Computed values

FeZnPb2O6 (R3), +3% uniaxial strain along [0001] by r2SCAN meta-GGA → density of states within about 0.2 eV of the Fermi energy 0.165 states/eV per atom, spin polarization ratio near the Fermi energy 14.45 %, largest on-site spin moment 2.357 μB, applied uniaxial stress (σ > 0 for tension) -1.071 GPa
monoclinic Ni5Co (C2/m, No. 12), (001)-plane biaxial strain: -2% by DFT (PBEsol) → density of states within about 0.2 eV of the Fermi energy 1.268 states/eV per atom, spin polarization ratio near the Fermi energy -75.28 %, largest on-site spin moment 1.673 μB, strain energy per atom 13.79 meV per atom, mean in-plane stress σ_∥ (positive = tensile) -11.04 GPa
tetragonal Mo2B (I4/mcm) by DFT (PBEsol) → density of states within about 0.2 eV of the Fermi energy 0.691 states/eV per atom
tetragonal Ir2HfY (P4/mmm, No. 123) by HSE06 hybrid DFT → density of states within about 0.2 eV of the Fermi energy 0.389 states/eV per atom, average Fermi velocity 5.779 10⁵ m/s